According to PBEsol + non-self-consistent spin-orbit coupling on rescaled r²SCAN geometries, an unsupported (110) film with a thickness of 0.73 nm, made of Ag [Fm-3m, cubic] ([1-10] transport, 5 ML slab, 300 K) (remark: not checked against measurements) has a G_ball/W of 9.07 G₀/nm, a ballistic conductance per unit cross-sectional area of 0.981 ×10¹⁵ S/m², an area-normalized ballistic conductance relative to bulk of 1.06 and a fraction of bulk conductivity at the same constant scattering time of 1.03. At the r²SCAN level, a Zn atom (bonded to 4 O; 3.62 Å from the defect) at an O vacancy holding two H (charge +2; as one H on metal and a hydroxyl; the missing O was bonded to 1 In, 1 Ga and 1 Zn; nearest metals Zn at 1.7 Å, Ga at 2.0 Å, In at 2.8 Å, Zn at 3.3 Å and Zn at 3.3 Å) in amorphous In-Ga-Zn oxide (In:Ga:Zn = 5:1:6) (remark: such values missed their lab check; a learned potential made the glass; the sign means little, as η is near 1) shows a ⁶⁷Zn quadrupole coupling constant (C_Q) of 14.9 MHz and an electric-field-gradient (EFG) asymmetry η of 0.93. According to detailed balance with unit sticking on rev-vdW-DF2, SiF3I* on Si-terminated IrSi(011) (setting with b < a < c) (remark: this method missed its lab check on binding energies) has a log₁₀ of the desorption rate coefficient in s⁻¹ at 200 °C of 12.3, a log₁₀ of the desorption rate coefficient in s⁻¹ at 300 °C of 12.9 and a log₁₀ of the desorption rate coefficient in s⁻¹ at 400 °C of 13.3. At the PBE0-D3(BJ) on r²SCAN+rVV10 geometries level, the reaction B-N + NH3 → B-NH2 + H-N of one molecule with one B-N bond in SiBCN glass (H atomic fraction 8%, model stoichiometry Si28B24N54C8H10) (at a single typical bond 1.58 Å long, where the attacked boron has 3 B–N bonds and the leaving nitrogen has 3 N–B and 1 N–Si bonds, the reacting one at 103°, 106° and 136° to the others) (remark: barely checked against measurements; the glass is a bond-switching model; this glass's gap and easiest reactions may be those of defects; probably about 0.2 eV too low, to judge by coupled cluster on molecules) shows a transition state energy ETS (referenced to the free gas and pristine glass) of 1.60 eV. According to transition-state theory on rev-vdW-DF2//r²SCAN+rVV10, the reaction Ru(chd)(CO)3 → Ru(chd)(CO)2* + CO* (Ru(chd)(CO)3 = tricarbonyl(1,3-cyclohexadiene)ruthenium) at a full inhibitor layer of ethanol (bound by EtOH → C2H5O* + ½ H2; 5.7 per nm²) on bare Ru(0001) (1.57 nm² cell, gas at 10 Pa) (remark: not checked against measurements; from a constrained structure, not a true saddle; the inhibitors move aside, over an unknown barrier; the top may be a constrained point on the way into the layer; with estimated vibrations) has an Arrhenius activation energy of the reaction from the adsorbed state at 250 °C of 0.97 eV, a lg(k/s⁻¹) for the reaction starting from the adsorbed state, 250 °C of 2.7 and a log10 of the fraction of impinging molecules that react at 250 °C of -12.6. According to r²SCAN, Sn on Ga's site next to a vacancy of Ga in β-Ga2O3 [C2/m] (in the lowest form on its migration path) (remark: depends on the cell's size; not checked against measurements) has a lowest eigenvalue of the elastic dipole tensor in charge state -2, with the Fermi level at the VBM (positive for lattice expansion) of -1.0 eV, an intermediate principal value of the force dipole tensor (elastic dipole, positive for dilation of the crystal) in the -2 charge state, EF at the valence band top of 8.1 eV and a highest elastic dipole principal value for the defect with charge -2, Fermi level at the top of the valence band (expansion positive) of 17.5 eV. At the r²SCAN level, an O atom (bonded to 2 In and 2 Zn; 2.90 Å from the defect) at an O vacancy holding two H (charge +2; as one H on metal and a hydroxyl; the missing O was bonded to 3 In and 1 Zn; nearest metals Zn at 1.9 Å, In at 2.2 Å, In at 2.2 Å, In at 2.7 Å and Zn at 3.3 Å) in amorphous In-Zn oxide (In:Zn = 1:1) (remark: not checked against measurements; a learned potential made the glass; the structure isn't a minimum in HSE06; without the cell's charged background, about 0.2 eV higher per unit of positive charge; with the core hole its sign may differ) shows an O 1s binding energy shift without final-state effects, relative to the O average in the defect-free film of 0.29 eV and an initial-state oxygen 1s core-electron binding energy minus that of the same atom without the defect of 0.28 eV. According to LAK on r²SCAN geometries, a Zn atom (bonded to 4 O at 1.93 to 2.11 Å) in a-InZnO (In:Zn = 1:2) (pristine structure from quench run 2) (remark: such values missed their lab check; a learned potential made the glass) has a ⁶⁷Zn quadrupole coupling constant (C_Q) of 16.7 MHz. At the HSE06 level, O vacancy with added N near the amorphous HfO2/amorphous In3GaZn2O8 interface (a-In3GaZn2O8 side of interface 1, d = 2.9 Å) (remark: one site in one model; includes a wider rearrangement of the stack; a lower structure may be missing; its depth differs with its charge; not checked against measurements) shows an Eb(N) at EF = EV of a-In3GaZn2O8 (vs. free N atom, Eb > 0 means bound) of 3.99 eV. At the RPBE//r²SCAN+rVV10 level, the etch step (*Si)2(*SiH)SiF + HF(g) + H2O(g) → (*Si)2SiF2 + *SiH2 + H2O(g) (HF breaking the Si-Si dimer bond, with H2O as the proton's relay) on Si(100)-(2×1), with one H on each dimer atom (1.18 nm² cell) (remark: not checked against measurements) shows a combined adsorption energy of the two reactant molecules before reaction (negative = exothermic) of -0.30 eV, an energy of reaction between the separated reactants and the separated products of -0.97 eV, a reaction energy to the adsorbed products, referenced to the separated reactants, excluding desorption of -0.90 eV and an E_des of the gaseous product of -0.07 eV. According to r²SCAN, La2O3 [P-3m1, trigonal] (A-type structure, in shear on (11-20) along [0001], other stresses relaxed) (remark: the indices depend on the axes' setting, which may be turned 180° about c from the usual one) has a strain energy at 21% shear strain of 73.4 meV/atom, a strain energy at 24.5% shear strain of 92.1 meV/atom, a strain energy at 28% shear strain of 111.1 meV/atom, a strain energy at 31.5% shear strain of 130.5 meV/atom, a strain energy at 35% shear strain of 150.2 meV/atom and a strain energy at 36.8% shear strain of 159.9 meV/atom. According to LC-ωPBE-D3(BJ)/SMD//B3LYP-D4, the aqueous cleavage of the Si-N bond of SiF3-NHSiH3 (a cluster model of silicon nitride) by F⁻ (1 further explicit water, etchant at 1 mol/L, associative path) (remark: this method missed its lab check; another path, with a much lower barrier, may be taken instead; with so few waters the separated reactants lie too high, so the etchant seems too reactive; ωB97M-V's Si-N barriers are far below those from measured etch rates) has a ΔG‡ at 25 °C (maximum rise in G from the reactants or any prior minimum) of 67.2 kJ mol⁻¹ and a log10(k_Eyring/s⁻¹) per bond at 25 °C with 1 mol/L etchant of 1.0. According to DD-PBE0, H_i defect in amorphous In-Ga-Zn oxide, cation ratio In:Ga:Zn = 1:3:2 (remark: a learned potential made the glass; the activation energy is too high, to judge by measurements) has a standard deviation over samples of the long-range migration barrier from the deepest site, charge +1 of 0.22 eV. According to r²SCAN, As on Si's site next to a vacancy of C in 4H-SiC [P63mc] (on the hexagonal site of C and the hexagonal site of Si, net spin 0 μB at charge +1 and 1 μB at charge 0) (remark: the carrier changes its orbital on the way; such barriers missed their lab check, and real ones can be far lower) has an Eb (Marcus), electron capture, q = +1 of 0.09 eV, a classical barrier for hole capture at charge state 0 (configuration-coordinate diagram) of 1.22 eV and a Marcus-theory energy barrier to hole capture, initial charge 0 of 0.56 eV. According to ωB97M-V//ωB97X-D3(BJ), the dissociative (e,2e) reaction of gas-phase IrBr3 leading to neutral IrBr2 and the Br⁺ ion (remark: not checked against measurements) has a thermochemical reaction threshold ΔE(0 K) of 13.53 eV. According to LC-ωPBE-D3(BJ)/SMD//B3LYP-D4, aqueous silicon–hydrogen bond oxidation in the Si(GeH3)2(OH)–H cluster model of SiGe with H2O2 as the oxidant (3 additional explicit water molecules, 1 M etchant, stepwise oxidation) (remark: this method missed its lab check) has a ΔG(separated reactants → reactant complex) at 25 °C of 22.8 kJ mol⁻¹, a ΔG(separated reactants → intermediate adduct) at 25 °C of 91.1 kJ mol⁻¹, a ΔG(25 °C) for separated reactants → TS2 (Si–H and O–O cleavage with H–O formation and H transfer) of 138.2 kJ mol⁻¹ and a relative free energy of the product complex (PC) at 25 °C, with the sum of the isolated reactants set to zero of -421.5 kJ mol⁻¹. According to r²SCAN+rVV10, free-standing monolayer 1H-MoS2 with three empty S columns encircling one ring and one adsorbed Ag atom (where the atom settles on the sheet) has a Bader charge of Ag of 0.01 e, a μ_Ag (Hirshfeld) of 0.02 μ_B, a net magnetic moment (spin) of 1 μ_B and a closest Ag–Mo distance of 2.75 Å. At the r²SCAN level, polar orthorhombic (Pca21) Hf0.25Zr0.75O2 with Ce on 6.25% of the cation sites (0 GPa, Zr23Hf7Ce2O64 quasirandom supercell, single configuration, single domain, 1-axis on the long axis, 3-axis on the polarization vector as defined from cubic fluorite) (remark: not checked against measurements) shows an elastic stiffness coefficient c11 (Voigt notation) of 348 GPa, an elastic stiffness coefficient c22 (Voigt notation) of 385 GPa, an elastic stiffness coefficient c33 (Voigt notation) of 378 GPa, an elastic stiffness coefficient c23 (Voigt notation) of 129 GPa, an elastic stiffness coefficient c13 (Voigt notation) of 106 GPa and an elastic stiffness coefficient c12 (Voigt notation) of 137 GPa. According to PBEsol on HSE06 geometries, the S_{O} defect in monoclinic HfO2 (charge -1, spin 1/2, on the O site with 3 Hf at a mean 2.08 Å, about C1 symmetry, nucleus: Hf with 7 O at 2.05 to 2.26 Å, 5.58 Å from the atom with the most spin) has a spin density integrated over the atom's Voronoi cell of 0.009 electrons. According to CCSD(T)//ωB97X-D3(BJ), the gas-phase dissociation CF2CFCF2 → CF2=C=CF2 + F (parent molecule: pentafluoroallyl radical) (remark: not checked against measurements) has a 0 K bond dissociation energy of 2.62 eV. According to rev-vdW-DF2, the surface reaction AlH(CH3)2Cl* + RhCl2* ⟶ AlH(CH3)Cl* + Rh(CH3)Cl2* on the Al/Rh-terminated RhAl(110) slab (remark: the barrier may be far too high, as the path may not begin at the reactant's lowest pose) has a length of the breaking Al-C bond in the transition state of 2.26 Å, a length of the forming C-Rh bond in the transition state of 2.31 Å, a magnitude of the TS imaginary frequency with the slab atoms held fixed of 434 1/cm, a net atomic Bader charges summed over the adsorbate in the transition state of -1.40 e and a ZPE correction to Ea,fwd of 0.00 eV. According to ωB97M-V//ωB97X-D3(BJ), the gas-phase dissociative electron attachment e⁻ + AuMe(PH3) → Au(PH3) + CH3⁻ (remark: not checked against measurements) has a thermochemical reaction threshold ΔE(0 K) of 3.18 eV. At the transition-state theory on HSE06-D3(BJ)//r²SCAN+rVV10 level, the reaction [C6H6N]* + Ru(EtCp)2 → EtCp* + [C6H6N]Ru(EtCp) (Ru(EtCp)2 = bis(ethylcyclopentadienyl)ruthenium) at a full inhibitor layer of aniline (bound by aniline + OH* → C6H6N* + H2O; 3.6 per nm²), less one molecule per cell, on (0001) surface of wurtzite CoO bearing 5.7 bridging OH groups per square nanometre, representing cobalt native oxide (lateral cell area 1.40 nm², under 10 Pa of gas) (remark: not checked against measurements; from a constrained structure, not a true saddle; with estimated vibrations) shows a log10(net TOF / s⁻¹) at 150 °C, without competing reactions of -35.8, a log10(net TOF / s⁻¹) at 250 °C, without competing reactions of -28.4 and a log10(net TOF / s⁻¹) at 350 °C, without competing reactions of -23.3. According to DD-RSH-CAM, the Ca_{Ge} defect in zinc-blende GeSi (remark: not converged with the cell's size; a charge may not be stable; unreliable, as a larger cell changes the relaxation energy greatly) has an average phonon energy for hole capture in charge state -2 of 23 meV. At the r²SCAN level, an O atom (bonded to 2 In and 2 Zn; 3.79 Å from the defect) at interstitial H (charge -1; as a hydroxyl; nearest metals Zn at 2.4 Å, Zn at 2.4 Å, Zn at 2.5 Å, Ga at 2.8 Å and In at 3.0 Å) in amorphous In-Ga-Zn-O (In:Ga:Zn = 1:1:2) (remark: not checked against measurements; a learned potential made the glass; it may ionize in a larger cell; metals trap two of the electrons, and in HSE06 such forms are almost never as stable as charge +1; without the cell's charged background, about 0.2 eV higher per unit of positive charge; with the core hole its sign may differ) shows an O 1s binding energy shift without final-state effects, relative to the O average in the defect-free film of 0.23 eV and an initial-state oxygen 1s core-electron binding energy minus that of the same atom without the defect of 0.16 eV. At the r²SCAN+rVV10 level, Si dangling-bond defect backed by Ge, O and Si, one each, near the interface of HfO2/SiO2 on Si0.75Ge0.25(001) strained to Si (0.6 Å into the Si0.75Ge0.25 from interface 1, the upper (001) face of Si0.75Ge0.25 against SiO2, total charge 0, reaction: Si-F + H2O → Si-OH + HF) (remark: one path at one site in one model; not checked against measurements) shows a relative energy of the initial configuration (zero: neutral passivated defect alone + gaseous H2O) of -1.85 eV and a final-state energy minus the summed energies of the separate neutral passivated site and gas-phase H2O molecule of 0.01 eV. According to PBEsol, ZB AlN containing 16.7% scandium (cation basis) (stress-free, Al40Sc8N48 SQS supercell, one configuration) has a lattice constant a of 4.455 Å. At the HSE06 on r²SCAN geometries level, an O atom (bonded to 1 In, 1 Ga and 1 Zn; 3.52 Å from the defect) at interstitial H (charge -1; as H on metal; nearest metals Zn at 1.7 Å, In at 1.8 Å, Ga at 2.5 Å, Zn at 3.3 Å and Zn at 3.3 Å) in amorphous InGaZnO4 cooled from the melt at 270 K/ps (remark: such values missed their lab check; a learned potential made the glass; usually not the lowest form at this charge) shows a ¹⁷O quadrupole coupling C_Q (eQV_zz/h) of 4.09 MHz. According to B2GP-PLYP-D3(BJ)//ωB97X-D3(BJ), the gas-phase dissociative electron attachment e⁻ + Ru(NH2)2 → Ru(NH2) + NH2⁻ (remark: not checked against measurements; a ground state's spin is unsure) has a thermochemical reaction threshold ΔE(0 K) of 2.53 eV. At the PBE0-D3(BJ) level, the gas-phase reaction PH2(iPr) → PH + C3H8 (remark: not checked against measurements) shows a heat of reaction at 298 K (ΔH, negative if exothermic) of 194.1 kJ mol⁻¹ and a reaction entropy at 298 K and 1 bar of 141 J/(mol K). According to DD-PBE0 on r²SCAN geometries, an extra Co atom in hydrogenated amorphous silicon nitride (SiN:H) with 20% H (charge +1, mean over cells) (remark: not checked against measurements; the glass is a bond-switching model) has an activation barrier for moving 10 Å from the ground-state site of 1.44 eV. At the r²SCAN level, an O atom (bonded to 4 In; 2.66 Å from the defect) at interstitial H (charge -1; as a hydroxyl; nearest metals In at 2.5 Å, In at 2.6 Å, In at 2.6 Å, In at 2.7 Å and In at 3.0 Å) in amorphous In-Zn oxide (In:Zn = 5:1) (remark: not checked against measurements; a learned potential made the glass; it may ionize in a larger cell; metals trap two of the electrons, and in HSE06 such forms are almost never as stable as charge +1; includes a lasting rearrangement of the glass; without the cell's charged background, about 0.2 eV higher per unit of positive charge; with the core hole its sign may differ) shows an O 1s binding energy shift without final-state effects, relative to the O average in the defect-free film of -0.47 eV and an initial-state oxygen 1s core-electron binding energy minus that of the same atom without the defect of -0.06 eV.